At the DFT-HSE06 level, Hf on Al's site next to Sr on La's site in rhombohedral LaAlO3 in R-3c shows an E_bind (positive if bound) for EF at the VBM of 0.03 eV, an E_bind (positive if bound) for EF at midgap of 0.23 eV and an E_bind (positive if bound) for EF at the CBM of 0.23 eV.